[RPBE on r2SCAN geometries] Si2N2O, recoiling O atom, sinoite structure, axes c < b < a, bonded to 2 Si, 200-atom cell at 0 K, kicked along [-0.18 0.26 1], 61° from pointing at a bonded neighbour, on a line that passes 1.3 Å from the N atom 2.5 Å ahead, one trajectory after a recoil of 18.8 eV (remark: not checked against measurements): excess potential energy ΔE_pot over the pristine lattice at the trajectory's highest-energy snapshot = 14.12 eV
[PBEsol on r2SCAN geometries] AlAs (F-43m), primary Al recoil, struck atom bonded to 4 As, 11.9 eV transferred, single event, 144 atoms per cell, 0 K, initial momentum ~3° off [110] and 38° off the direction to a bonded atom, Al lying 4.0 Å downrange at a lateral offset of 0.2 Å (remark: not checked against measurements): excess potential energy ΔE_pot over the pristine lattice at the trajectory's highest-energy snapshot = 8.98 eV